| crystal | symmetry | method | heat of formation [eV/atom] |
|---|---|---|---|
| MgBe2As2 | P-3m1 | HSE | -0.43 |